DFT results

YGa [Cmcm] by HSE06 → lowest ω_opt(Γ) (< 0 if imaginary) 98.22 cm-1
SbCrF6 [R-3] by HSE06 (remark: doubtful: it relaxed to a cell whose proportions differ from the given one's by over 8%) → lowest ω_opt(Γ) (< 0 if imaginary) 58.18 cm-1
Bi2S2Te [C2/m], +1.5% uniaxial strain along [100], other dimensions held by rVV10 (remark: doubtful: it relaxed to a cell whose proportions differ from the given one's by over 8%) → lowest ω_opt(Γ) (< 0 if imaginary) 40.99 cm-1
CaCdZn2Te4 [R3m] by r2SCAN → lowest ω_opt(Γ) (< 0 if imaginary) 15.22 cm-1
MoO3 [P63], -1.2% biaxial strain in the (10-10) plane by r2SCAN → lowest ω_opt(Γ) (< 0 if imaginary) 158.6 cm-1, direction-averaged optical dielectric constant 5.784, static refractive index n(0) averaged over directions 2.405; vs lab value: unstrained MoO3 (Pnma): electronic permittivity = 5.7, refractive index = 2.3
SnGe5C2 [Cmm2], at 8 GPa by PET-OMat-S (machine-learned potential) (remark: doubtful: it relaxed to a cell whose proportions differ from the given one's by over 8%) → lowest ω_opt(Γ) (< 0 if imaginary) 50.76 cm-1
SrCaCd2Sn2 [P3m1] by PET-OMAD-S (machine-learned potential) → lowest ω_opt(Γ) (< 0 if imaginary) 71.69 cm-1
ZrTaW2Si2 [Fmm2] by PET-OMat-S (machine-learned potential) → lowest ω_opt(Γ) (< 0 if imaginary) 89.11 cm-1
Ni2AuGa [P4/mmm], +1.2% biaxial strain in the (001) plane by HSE06 → lowest ω_opt(Γ) (< 0 if imaginary) 96.02 cm-1
Pb2Si3C4Ge [I-4m2], on the lattice of Sn2Si3C4Ge by MACE-MPA-0 (machine-learned potential) → lowest ω_opt(Γ) (< 0 if imaginary) 36.71 cm-1
Ce2O2S [P-3m1] by PBEsol → lowest ω_opt(Γ) (< 0 if imaginary) 110.4 cm-1
B8 AlAs, +2.4% biaxial strain in the (0001) plane, other dimensions held by optB88-vdW → lowest ω_opt(Γ) (< 0 if imaginary) 81.19 cm-1
RbAgSi2 [P4/mmm] by r2SCAN → lowest ω_opt(Γ) (< 0 if imaginary) 28.55 cm-1
SrCo2P2 [P3_221] by r2SCAN → lowest ω_opt(Γ) (< 0 if imaginary) 118.3 cm-1
Ge3S5Se [Cm], +3% biaxial strain in the (001) plane, other dimensions held by rVV10 → lowest ω_opt(Γ) (< 0 if imaginary) 62.48 cm-1
Hf3N [P6_322] by HSEsol → lowest ω_opt(Γ) (< 0 if imaginary) 91.69 cm-1